Calculated properties

TiV5Pd3 (space group Fmm2, No. 42) by r2SCAN -> N(E) within ~0.4 eV of EF 1.370 states/eV per atom, mixing energy relative to Ti2Pd and V2Pd in the I4/mmm structure 9.978 meV per atom
Ti2As (space group P31m, No. 157), neutral missing arsenic atom (site 2 of 2), 54-atom supercell, As-rich conditions by PBEsol -> defect formation energy 3.32 eV
Co3Zn (space group R-3m, No. 166), (11-20)-oriented surface, slab thickness = 6.3 Å by r2SCAN -> γ_surf 2.15 J m-2
Ti3WRu2, (110) film, about 9 Å thick by r2SCAN -> electron work function 4.63 eV
Ta3MoRu10Co2 (space group I4/mmm, No. 139) by r2SCAN -> N(E) within ~0.4 eV of EF 1.015 states/eV per atom, mixing energy relative to Ta2Ru5Co and Mo2Ru5Co in the P4/mmm structure -2.938 meV per atom
CrCo3 (space group P63/mmc, No. 194), (0001)-oriented surface, slab thickness = 7.8 Å by LDA (remark: doubtful) -> N(E) within ~0.2 eV of EF 1.217 states/eV per atom, spin polarisation of the electronic states near the Fermi level -50.64 %, maximum site-projected spin moment 1.525 Bohr magnetons
YCuMnTe3 (space group Cmcm, No. 63), two-dimensional (2D) nanosheet, 1L by rVV10 -> mean NN distance 2.745 Å, z_max − z_min of the atomic positions 4.366 Å, unit-cell edge length a 4.138 Å, unit-cell edge length b 11.31 Å
Rb2N3I (space group P4/mbm, No. 127), (100)-oriented surface, slab thickness = 6.2 Å by HISS -> valence band maximum below the vacuum level 6.47 eV
CoVO4 (space group C2/m, No. 12), (001)-oriented surface, slab thickness = 5.9 Å by PBEsol+SOC -> maximum site-projected spin moment 1.836 Bohr magnetons, maximum absolute m_orb over all atomic sites 0.143 Bohr magnetons
MgAu8Al2 (space group C2/m, No. 12), (001)-oriented surface, slab thickness = 12.4 Å by HSE06 -> electron work function 4.52 eV
Ti6Ni7 (space group R-3m), (10-11) surface, 12.1 Å film by r2SCAN -> electron work function 4.01 eV
Ti5Fe4Rh (space group P4/mmm, No. 123), (110)-oriented surface, slab thickness = 4.2 Å by SevenNet-0 (machine-learned potential) -> γ_surf 1.81 J m-2
CsGdTe4 (space group P4/nbm, No. 125) by LDA+U -> net magnetization 1.17 μB per atom
Fe6PtPdNi2 (space group P4mm, No. 99) by PBEsol -> unit-cell edge length a 2.649 Å, lattice constant c 17.08 Å
Sr2Ir4InSb3 (space group C222, No. 21), tin replacing antimony (4-fold site), 1 out of 9 by PBEsol -> energy of substitution 0.10 eV
HfNbSn2S8, two-dimensional (2D) nanosheet by HSE06 -> N(E) within ~0.4 eV of EF 0.230 states/eV per atom
Cs2SiH2F4 (space group C2/m, No. 12), (010)-oriented surface, slab thickness = 5.9 Å by PBEsol -> electron affinity 1.30 eV
HfZrSn (space group Pnma, No. 62) by MACE-MPA-0 (machine-learned potential) -> formation energy from the elements -0.37 eV/atom
Ta4Au, (001)-oriented slab, ~11 Å slab cut parallel to the {110} planes of the cubic parent structure by r2SCAN -> calculated VBM–CBM gap 0.00 eV
NaAgC2 (space group P4/mmm, No. 123), (110)-oriented surface, slab thickness = 13.1 Å by PBEsol+D3 -> valence band maximum below the vacuum level 5.39 eV
SrCa2Ga2 (space group P4/mbm, No. 127), neutral missing strontium atom, 30-atom supercell, referenced to the pure elements by r2SCAN (remark: doubtful) -> defect formation energy 1.15 eV
Hf2Zr3MoN6 (space group P31m, No. 157), neutral missing hafnium atom, 36-atom simulation cell by v2-sregTM -> N(E) within ~0.4 eV of EF 0.397 states/eV per atom
V10Mn (space group C2/m, No. 12), (001)-oriented surface, slab thickness = 14.6 Å by r2SCAN -> electron work function 3.93 eV
KNa2VSe4 (space group I-42m, No. 121) by r2SCAN -> conduction-band effective mass 1.11 m₀
SrRu2O6 (space group P63/mcm), (10-11) surface, 4.1 Å film by HSE06 -> electron affinity 5.50 eV
double perovskite Sr2CeIrO6, (010)-oriented surface, slab thickness = 11.7 Å by HSE06 (remark: doubtful) -> electron affinity 3.81 eV
Rb2K4SbBi (space group P-6m2, No. 187) by HSE06 -> formation energy from the elements -0.41 eV/atom
Mg2Pd5Al (space group Pbam, No. 55), cadmium replacing magnesium, 1 out of 8 by HSE06 -> N(E) within ~0.4 eV of EF 0.185 states/eV per atom
Ge7Si5C2 (space group R3m), neutral C interstitial, 42-atom cell, from the pure elements by LDA (remark: doubtful: it includes the strain energy of another functional's geometry) -> defect formation energy 1.81 eV
HfTiPt2Se8 (space group P2/m), neutral Pt vacancy (site 1 of 2), 24-atom cell by SCAN -> N(E) within ~0.4 eV of EF 0.308 states/eV per atom
Ni2AuIn (space group P6mm) by PET-OMat-S (machine-learned potential) -> bulk modulus K 109 GPa
antiperovskite Co3SnC (space group Pm-3m), Sb substituting for Sn, 1 in 7 by r2SCAN -> N(E) within ~0.4 eV of EF 0.510 states/eV per atom, spin polarisation of the electronic states near the Fermi level -30.68 %, total spin moment ms of the cell 20.05 Bohr magnetons, maximum site-projected spin moment 0.995 Bohr magnetons